Simulation summary

| compound | symmetry | system | method | remark | result |
|---|---|---|---|---|---|
| the gas-phase dissociative electron attachment e⁻ + SbF2Br → SbFBr + F⁻ | - | - | ωB97M-V//ωB97X-D3(BJ) | not checked against measurements | 0 K thermochemical threshold energy 1.38 eV |
| Ni(iPr-dad) adsorbed on Ni-terminated δ-Ni2Si(100) (axes b < a < c) | - | iPr-dad: 1,4-diisopropyl-1,4-diazabutadiene | RPBE//rev-vdW-DF2 | the same calculation in rev-vdW-DF2 missed its lab check | formation energy referenced to solid Ni and gas-phase CH₄, NH₃ and H₂ 8.97 eV |
| polar orthorhombic (Pca21) ZrO2 with Si on 6.25% of the cation sites, with the dopants filling adjacent cation planes in turn, normal to the polar phase's c axis | - | stress-free, Zr30Si2O64 cell, single domain, axis 1 the long one and 3 along the polarization as counted from fluorite | DFT-HSE06 | not checked against measurements | 33 component of the piezoelectric strain tensor d -2.2 pm/V; 31 component of the piezoelectric strain tensor d -7.2 pm/V; 32 component of the piezoelectric strain tensor d -2.7 pm/V; 15 component of the piezoelectric strain tensor d -9.7 pm/V; 24 component of the piezoelectric strain tensor d 7.7 pm/V; effective thin-film piezoelectric constant d33,f, clamped in plane, along c -4.37 pm/V |
| chlorine-passivated (2×1) reconstruction of the silicon (001) surface, outside the reaction site | - | reaction SiH2Cl2(g) → SiH2Cl* + Cl* (dissociative adsorption) at the two atoms of one dimer (bare Si and bare Si), surface cell area 2.36 nm² | HSE06-D3(BJ)//r²SCAN+rVV10 with a CCSD(T) cluster correction | not checked against measurements | adsorption energy of the reactant before it reacts (negative values mean binding) -0.67 eV; reaction energy with the separated reactants as the zero of energy, to the product -2.31 eV |
| Lu-Ta co-doped m-ZrO₂ (P21/c), 3.12 cat% Lu and 3.12 cat% Ta | - | stress-free, Zr₃₀LuTaO₆₄ SQS supercell, one configuration | DFT (LDA) | not checked against measurements | smallest pseudocubic lattice constant 5.084 Å; bpc (apc ≤ bpc ≤ cpc) 5.181 Å; largest pseudocubic lattice parameter 5.238 Å |
| cyclo[CCHCHCHCHCH]* to cyclo[CCCHCHCHCH]* + H* over Si-terminated C54-TiSi₂(111) | - | - | rev-vdW-DF2 | - | C-H bond length in the transition state (breaking bond) 1.56 Å; magnitude of the imaginary frequency at the transition state in the rigid-slab approximation 896 cm⁻¹; Q_ads^TS (Bader, net) -1.30 e; ZPVE correction to the forward barrier height -0.18 eV |
| low-density a-InGaZnO₄ (ρ = 5.24 g/cm³) | - | O atom (bonded to 2 In and 1 Ga; 2.94 Å from the defect) at an O vacancy holding two H (charge 0; as two H on metals; the missing O was bonded to 2 In and 2 Zn; nearest metals In at 1.9 Å, In at 2.2 Å, Zn at 2.3 Å, Zn at 2.3 Å and Ga at 3.4 Å) | DFT-r2SCAN | such values missed their lab check; a learned potential made the glass | C_Q (e²qQ/h) of ¹⁷O 4.94 MHz; quadrupolar asymmetry parameter ηQ 0.56 |
| the reaction Rh(CH3)(CO)2* → Rh(CO)2* + CH3* on Rh(211) | - | - | RPBE//rev-vdW-DF2 | this method puts whole depositions too far uphill | reaction energy with each species adsorbed separately -0.39 eV |
| gallium nitride GaN | - | point defect Ge_N, charge +1, spin 1, about C3v symmetry, nucleus: Ga with 4 N at 1.94 to 1.97 Å, 3.69 Å from the atom with the most spin, mean of 6 alike | r²SCAN on HSE06 geometries | - | ⁶⁹Ga quadrupole coupling constant 7.95 MHz; integrated spin magnetization in the atom's Voronoi volume -0.001 electrons |
| amorphous SiO2 between W(110) electrodes with 1.8 more O per nm² | - | model's 3 O atoms bonded to one Si and one W in the amorphous SiO2 in a stack | PBEsol on r²SCAN geometries | atoms' shifts narrowly missed their lab check; one small model of the interface; the stack has a lower, rebuilt form; the shift's zero is unsure by a few tenths of an eV | mean O 1s initial-state CLS with respect to the average line position 3–5.5 Å from the metal in a-SiO₂ -0.19 eV; lowest O 1s binding energy shift in the initial-state approximation, relative to the average binding energy in amorphous SiO₂ at 3–5.5 Å from the metal -0.39 eV; highest initial-state O 1s chemical shift referenced to the mean peak position in amorphous SiO₂ between 3 and 5.5 Å from the metal -0.06 eV |
| amorphous organosilicate dielectric (SiCOH) averaging 0.67 methyl groups per silicon atom (simulated as Si₂₇C₁₈O₄₅H₅₄) | - | reaction Si-CH3 + HBr → Si-Br + CH4 of one molecule with one Si-CH3 bond, at one 1.85 Å bond picked for a low product, with the attacked Si bonded to 3 O and 1 C, and the leaving C to 3 H and 1 Si at angles of 111°, 111° and 111° to the bond, at the transition state | r²SCAN+rVV10 | the glass is a bond-switching model | Bader charge on Si at the site of attack 3.16 e; Bader charge on the leaving C atom -0.28 e; Bader effective charge of the Br atom originating from the molecule -0.71 e; Bader charge q(H) of the transferred atom -0.06 e |
| SiGe | #216 | germanium recoil atom, 144-atom simulation box at 0 K, one trajectory at recoil energy 17.2 eV, 4 bonded Si neighbours, knock-on along [0.32 -0.48 1] at 26° to the direction towards one of them, Si atom 2.2 Å forward along the recoil axis and 1.1 Å off it | PBEsol on r²SCAN geometries | not checked against measurements | stored energy of the relaxed damage 5.49 eV |
| reaction Al(N(CH3)2)2* + TiCpCl3* → Al(N(CH3)2)2Cl* + TiCpCl2* on Al-terminated γ-TiAl(110) | - | - | optB88-vdW//rev-vdW-DF2 | this method puts whole depositions too far uphill | reaction energy with each species adsorbed separately -1.11 eV |
| one Ir atom on free-standing monolayer h-BN with a 21.8° tilt boundary of pentagons and heptagons, with N-N bonds | - | - | HSE06+rVV10 on r²SCAN+rVV10 geometries | not checked against measurements; a trap on the path costs more to leave; from below, a trap on the path costs more to leave; the highest hop lies on one face, not in the crossing | Eb(top→bottom) through the sheet, referenced to the landing site 1.36 eV; Eb(bottom→top) through the sheet, referenced to the landing site 1.63 eV |
| gas-phase dissociation NbEtF4 → NbF4 + C2H5 | - | - | ωB97M-V//ωB97X-D3(BJ) | not checked against measurements | bond dissociation energy D_0 2.16 eV |
| bare Cu(111) | - | reaction HfCp(NMe2)3 → C11H22HfN3* + H* (by C-H scission; HfCp(NMe2)3 = (cyclopentadienyl)tris(dimethylamido)hafnium) at a full inhibitor layer of acetic acid (bound by AcOH → C2H3O2* + ½ H2; 6.7 per nm²), less one molecule per cell,, 1.48 nm² cell, gas at 10 Pa | transition-state theory on optB88-vdW//r²SCAN+rVV10 | not checked against measurements; an unconfirmed saddle; with estimated vibrations | Arrhenius parameter Ea for the rate constant from the adsorbed state at 250 °C 1.09 eV; log10 of the forward rate constant from the adsorbed state (s⁻¹) at 250 °C 2.2; log10 of the reaction probability at 250 °C -9.7 |